Computed values

TaTiSi (P4/nmm), on the lattice of ZrTiSi by r2SCAN -> electronic density of states near the Fermi level (within about 0.2 eV) 0.539 states/eV per atom
Ni₃Cu₅ (P4mm), +2% uniaxial deformation along [110] by LDA -> electronic density of states near the Fermi level (within about 0.2 eV) 0.944 states/eV per atom
Ta5Mn3 (P4/mmm), +2.25% uniaxial strain along [001] by TM -> electronic density of states near the Fermi level (within about 0.2 eV) 0.349 states/eV per atom
C30H16N9 (P-1) by HSE06+D3(BJ) -> largest local spin magnetic moment μ_spin 0.087 μ_B
Ni₅GaP (P4/mmm), (100) plane strained biaxially by +1.6% by HSE12 -> atomic volume 11 Å³ per atom
Zr₃AlN (Cmcm) by LDA -> electronic density of states near the Fermi level (within about 0.2 eV) 0.646 states/eV per atom
NbAg (P4/nmm) by LDA -> calculated VBM–CBM gap 0.0 eV
2H-strontium nickelate, +2.4% biaxial strain parallel to (112̄0), zero out-of-plane strain by PET-MAD-S 1.6 (machine-learned potential) -> strain energy 11.42 meV atom⁻¹, half-trace of the in-plane stress tensor (compression negative) 6.037 GPa